DFT results

When a substitutional Pb impurity at the Zr site (Pb_Zr) in ZrNb2CN2 (P-3m1, No. 164) (sublattice concentration 1/4) is calculated with GGA-PBEsol, the substitution energy is 6.81 eV.
When Nb substituting for Ta in Sr3Ta2O7 (I4/mmm) (1 in 4) is calculated with HSE, the substitution energy is 0.01 eV.
We ran r²SCAN on a substitutional Mn impurity at the Ru site (Mn_Ru) (7-fold site) in Ru3Co4Ge2Si2 (P3m1, No. 156) (sublattice concentration 1/9) and found that its substitution energy is -0.25 eV.
When Te substituting for P (8-fold site) in Zr3Pd4P4 (Immm) (1 in 12) is calculated with r²SCAN, the substitution energy is 1.31 eV.
We ran PET-OMat-S (machine-learned potential) on a substitutional Na impurity at the Ge site (Na_Ge) in GeBi2Te4 (R-3m, No. 166) (sublattice concentration 1/4) (remark: doubtful: it includes the strain energy of another functional's geometry) and found that its substitution energy is -1.27 eV.
We ran GGA-PBEsol on a substitutional Zn impurity at the Pd site (Zn_Pd) in Rh2Pd (P-3m1, No. 164) (sublattice concentration 1/9) and found that its substitution energy is -1.07 eV.
We ran GGA-PBEsol on a substitutional As impurity at the Se site (As_Se) (site 3 of 3) in Li2Ta2Se3S (P3m1, No. 156) (sublattice concentration 1/12) and found that its substitution energy is 1.14 eV.
When Bi substituting for Ru in RuN2 (Pnnm) (1 in 8) is calculated with optPBE-vdW (remark: doubtful: it includes the strain energy of another functional's geometry), the substitution energy is 2.70 eV.
When a substitutional Cd impurity at the In site (Cd_In) in InGa3PAs3 (R3m, No. 160) (sublattice concentration 1/4) is calculated with GGA-PBEsol, the substitution energy is 0.51 eV.
We ran r2SCAN+rVV10 on a substitutional Zn impurity at the Cu site (Zn_Cu) in SrYCuSe3 (Cmcm, No. 63) (sublattice concentration 1/6) and found that its substitution energy is 0.72 eV.
When a substitutional Te impurity at the I site (Te_I) in Sr4AuN2I (R-3m, No. 166) (sublattice concentration 1/4) is calculated with r2SCAN+D4 (remark: doubtful: it includes the strain energy of another functional's geometry), the substitution energy is 1.84 eV.
We ran PET-MAD-S 1.6 (machine-learned potential) on a substitutional Si impurity at the Ge site (Si_Ge) in Ni5Ge3 (P6_3/mcm, No. 193) (sublattice concentration 1/12) and found that its substitution energy is -0.73 eV.
When a substitutional Au impurity at the Sc site (Au_Sc) in monoclinic wolframite ScNbO4 (sublattice concentration 1/4) is calculated with SOGGA (remark: doubtful: it includes the strain energy of another functional's geometry), the substitution energy is 10.64 eV.
When a substitutional Ru impurity at the Ir site (Ru_Ir) in Sr2IrCoSi2 (P-4m2, No. 115) (sublattice concentration 1/4) is calculated with DFT-LDA (remark: doubtful: it includes the strain energy of another functional's geometry), the substitution energy is 0.60 eV.
When a substitutional Co impurity at the vanadium site (Co_V) in VNbO4 (Pmma, No. 51) (sublattice concentration 1/4) is calculated with GGA-PBEsol (remark: doubtful), the substitution energy is 3.00 eV.
When a substitutional P impurity at the Si site (P_Si) (site 1 of 5) in SnSi9 (Cm, No. 8) (sublattice concentration 1/27) is calculated with HSE, the substitution energy is 0.51 eV.